At the PBEsol on HSE06 geometries level, a nitrogen–hydrogen defect pair (N(B)–H(i)) in h-boron nitride (at the measured lattice, charge 0, spin 1/2, about Cs symmetry, nucleus: B with 3 N at 1.43 to 1.44 Å, 2.44 Å from the atom with the most spin, mean of 2 alike) shows a ¹¹B isotropic HFCC of 12.2 MHz, an axial part b of the boron-11 hyperfine tensor (where A∥ = a + 2b) of 2.68 MHz, a ¹¹B nuclear quadrupole coupling eQV_zz/h of 3.34 MHz and a net spin within the atom's Voronoi cell of 0.020 electrons.